First-principles data

Task: estimate the PET-OMAD-S+D3(BJ) (machine-learned potential) result for orthorhombic Cu₂MgI₄ (Cmmm, No. 65).
Answer: G_Hill 21.43 GPa, Hill Young's modulus E_H 55.75 GPa, Poisson's ratio from the Hill-averaged bulk and shear moduli 0.301, v_L (polycrystal) 3.447 km/s, isotropic aggregate V_S 1.840 km/s and Debye characteristic temperature from elastic data 210.1 K

Task: estimate the PET-OMAD-S (machine-learned potential) result for orthorhombic Ti₆AlSn (Pmm2, No. 25).
Answer: G_Hill 44.49 GPa, Hill Young's modulus E_H 117.9 GPa, Poisson's ratio from the Hill-averaged bulk and shear moduli 0.326, v_L (polycrystal) 5.673 km/s, isotropic aggregate V_S 2.885 km/s and Debye characteristic temperature from elastic data 375.7 K

Q: What does SevenNet-l3i5 (machine-learned potential) give for tetragonal V₅Cu (P4/mmm, No. 123)?
A: The G_Hill is 44.73 GPa, the Hill Young's modulus E_H is 122.0 GPa, the c11 is 210.2 GPa, the c12 is 129.8 GPa, the c13 is 115.2 GPa and the c33 is 199.9 GPa.

Task: estimate the PET-OMat-S (machine-learned potential) result for CdCu6In (P-6m2).
Answer: G_Hill 13.08 GPa, Hill Young's modulus E_H 37.72 GPa, c11 120.8 GPa, c12 117.2 GPa, c13 75.95 GPa and c33 190.4 GPa

Q: What does rVV10 give for trigonal TiHf₂S₂Se₄ (P3m1, No. 156) (under an applied pressure of 0.5 GPa)?
A: The G_Hill is 24.85 GPa, the Hill Young's modulus E_H is 61.91 GPa, the c11 is 117.5 GPa, the c12 is 27.16 GPa, the c13 is 15.37 GPa and the c33 is 49.54 GPa.

Task: estimate the PET-MAD-S 1.6 (machine-learned potential) result for Ag2CdSiSTe3 (Cm) (Cm order with 50% unlike pairs).
Answer: G_Hill 13.06 GPa, Hill Young's modulus E_H 35.57 GPa, highest zone-center phonon frequency of the computed cell 484.9 cm-1, energy difference ΔE with respect to the Cm arrangement having 67% dissimilar-atom pairs 2.083 meV atom⁻¹, Poisson's ratio from the Hill-averaged bulk and shear moduli 0.362 and v_L (polycrystal) 3.312 km/s

Task: estimate the SevenNet-0+D3(BJ) (machine-learned potential) result for rhombohedral ScInGaAlSe₆ (R3, No. 146).
Answer: G_Hill 9.48 GPa, Hill Young's modulus E_H 26.36 GPa, c11 73.63 GPa, c12 45.74 GPa, c13 22.08 GPa and c33 49.36 GPa

Q: What does MACE-MPA-0 (machine-learned potential) give for monoclinic Fe₂Pd₈Co (C2/m, No. 12)?
A: The G_Hill is 62.56 GPa, the Hill Young's modulus E_H is 166.6 GPa, the Poisson's ratio from the Hill-averaged bulk and shear moduli is 0.331, the v_L (polycrystal) is 4.846 km/s, the isotropic aggregate V_S is 2.435 km/s and the Debye characteristic temperature from elastic data is 332.5 K.

Q: What does DFT-PBEsol give for rhombohedral KB₂BiO₆ (R-3, No. 148)?
A: The G_Hill is 28.53 GPa, the Hill Young's modulus E_H is 72.33 GPa, the c11 is 136.0 GPa, the c12 is 33.23 GPa and the c13 is 31.49 GPa.

Q: What does MACE-MPA-0 (machine-learned potential) give for tetragonal Nb₂FeIr (P4/mmm, No. 123)?
A: The G_Hill is 32.72 GPa, the Hill Young's modulus E_H is 92.44 GPa, the c11 is 217.7 GPa, the c12 is 151.4 GPa, the c13 is 161.7 GPa and the c33 is 199.6 GPa.

Q: What does SevenNet-0 (machine-learned potential) give for orthorhombic ordered Hf₀.₅Zr₀.₅O₂ (Cmmm, No. 65)?
A: The G_Hill is 86.34 GPa, the Hill Young's modulus E_H is 224.8 GPa, the Poisson's ratio from the Hill-averaged bulk and shear moduli is 0.302, the v_L (polycrystal) is 6.553 km/s, the isotropic aggregate V_S is 3.490 km/s and the Debye characteristic temperature from elastic data is 493.4 K.

Q: What does PET-OMat-S (machine-learned potential) give for hexagonal MgV₂B₆ (P6/mmm, No. 191)?
A: The G_Hill is 198.8 GPa, the Hill Young's modulus E_H is 455.7 GPa, the c11 is 586.9 GPa, the c12 is 70.58 GPa, the c13 is 94.16 GPa and the c33 is 309.9 GPa.

Task: estimate the PET-OMat-S (machine-learned potential) result for tetragonal SrPdSn₃ (I4mm, No. 107).
Answer: G_Hill 14.52 GPa, Hill Young's modulus E_H 40.05 GPa, c11 71.76 GPa, c12 43.28 GPa, c13 48.58 GPa and c33 74.19 GPa

Task: estimate the PET-OMAD-S (machine-learned potential) result for hexagonal Ti₂GaSi (P6₃/mmc, No. 194).
Answer: G_Hill 21.67 GPa, Hill Young's modulus E_H 60.77 GPa, c11 102.5 GPa, c12 99.93 GPa, c13 98.09 GPa and c33 159.0 GPa

Task: estimate the MACE-MPA-0 (machine-learned potential) result for HfV2NiSi4 (Pm).
Answer: G_Hill 46.36 GPa, Hill Young's modulus E_H 126.5 GPa, Poisson's ratio from the Hill-averaged bulk and shear moduli 0.365, v_L (polycrystal) 5.643 km/s, isotropic aggregate V_S 2.604 km/s and Debye characteristic temperature from elastic data 364.9 K

Task: estimate the DFT-PBEsol result for tetragonal tin(IV) oxide (I-42d, No. 122).
Answer: G_Hill 5.14 GPa, Hill Young's modulus E_H 13.55 GPa, c11 33.76 GPa, c12 1.64 GPa and c13 10.02 GPa
As measured, SnO2 (P42/mnm) has a shear modulus of 98 GPa (polycrystal, 293 K) and a Young's modulus of 230 GPa (typical, dense ceramic).